Computed values

crystal & symmetry & system & method & result \\
\hline
Ti6Ta2Mo & P-3 & - & r²SCAN+SOC & density of states within about 0.4 eV of the Fermi level 1.038 states/eV per atom \\
Fe3 Ge2 Zr1 & #194 & neutral Ge monovacancy, 36-atom simulation cell & r2SCAN & density of states within about 0.4 eV of the Fermi level 0.621 states/eV per atom; spin polarisation near the Fermi level -16.92 %; net spin moment of the cell 42.86 μB; largest spin moment on one atom 2.950 μB \\
B1 Pt2 & #194 & vanadium at the Pt position, 1 out of 16 & r2SCAN & density of states within about 0.4 eV of the Fermi level 0.564 states/eV per atom; net spin moment of the cell 0.000 μB; largest spin moment on one atom 0.000 μB \\
Al9 Cu2 Ni2 Pt2 & #156 & neutral Pt monovacancy (site 1 of 2), 45-atom simulation cell & r2SCAN & density of states within about 0.4 eV of the Fermi level 0.208 states/eV per atom \\
TaPt2S3Se3 & P3m1 & neutral S vacancy (site 2 of 3), 36-atom cell & HSE06+D3(BJ) & density of states within about 0.4 eV of the Fermi level 0.247 states/eV per atom \\
Ni2Si3 & P63/mmc & Co substituting for Ni, 1 in 12 & PBEsol & density of states within about 0.4 eV of the Fermi level 0.292 states/eV per atom \\
Mo & - & - & WC & density of states within about 0.4 eV of the Fermi level 0.650 states/eV per atom \\
Sc8P3S4 & C2/m & neutral Sc vacancy (next to 1 P and 4 S), 30-atom cell & HSE06 & density of states within about 0.4 eV of the Fermi level 0.307 states/eV per atom \\
Hf5In3 & Cmmm & neutral Hf vacancy (site 1 of 3), 32-atom cell & HISS & density of states within about 0.4 eV of the Fermi level 0.572 states/eV per atom \\
Cu1 Ga1 Pd6 & #123 & neutral Pd on the Ga site, 32-atom simulation cell & HISS & density of states within about 0.4 eV of the Fermi level 0.626 states/eV per atom \\
Ta2 Zr1 & #227 & neutral Ta monovacancy, 24-atom simulation cell & HSE06 & density of states within about 0.4 eV of the Fermi level 1.138 states/eV per atom \\
Ti4GeC2P & P-6m2 & neutral C vacancy, 32-atom cell & PBEsol & density of states within about 0.4 eV of the Fermi level 0.472 states/eV per atom \\
epsilon-Fe$_5$Al$_8$ & - & Hg at the Al position (11-fold site), 1 out of 16 & PBEsol & density of states within about 0.4 eV of the Fermi level 0.540 states/eV per atom; spin polarisation near the Fermi level -45.14 %; net spin moment of the cell 15.07 μB; largest spin moment on one atom 1.879 μB \\
Ba3 Ca1 Ir2 O9 & #164 & neutral interstitial N, 30-atom simulation cell & r2SCAN & density of states within about 0.4 eV of the Fermi level 0.244 states/eV per atom; spin polarisation near the Fermi level -56.35 %; net spin moment of the cell 7 μB; largest spin moment on one atom 1.056 μB \\
Al2 In2 N3 P1 & #6 & - & vdW-DF & density of states within about 0.4 eV of the Fermi level 0.049 states/eV per atom \\
Mo1 Ta2 W1 & #216 & Ag at the Mo position, 1 out of 8 & r²SCAN+SOC & density of states within about 0.4 eV of the Fermi level 0.710 states/eV per atom \\
La1 Ru2 Y1 Zn1 & #8 & - & AM05 & density of states within about 0.4 eV of the Fermi level 0.836 states/eV per atom \\
O9 Sr3 Ta1 Ti2 & #164 & - & HSE06 & density of states within about 0.4 eV of the Fermi level 0.178 states/eV per atom \\
B11 TiAu & - & In at the Ti position, 1 out of 16 & HSE06 & density of states within about 0.4 eV of the Fermi level 0.417 states/eV per atom \\
Al2 Cu1 Ru1 & #225 & Ge at the Al position, 1 out of 16 & HSE06 & density of states within about 0.4 eV of the Fermi level 0.300 states/eV per atom \\
As1 In3 Sb2 & #12 & - & PBEsol & density of states within about 0.4 eV of the Fermi level 0.369 states/eV per atom \\
Ir5Rh4Co & P4/mmm & Ag substituting for Ir (site 2 of 3), 10% Ag & PBEsol & density of states within about 0.4 eV of the Fermi level 1.192 states/eV per atom; spin polarisation near the Fermi level -3.71 %; net spin moment of the cell 3.674 μB; largest spin moment on one atom 1.496 μB \\
Ca1 Cu6 Si2 & #123 & neutral Ca on the Si site, 36-atom simulation cell & r2SCAN & density of states within about 0.4 eV of the Fermi level 0.320 states/eV per atom \\
Nb2GaC MAX phase & P63/mmc & - & r2SCAN & density of states within about 0.4 eV of the Fermi level 0.385 states/eV per atom \\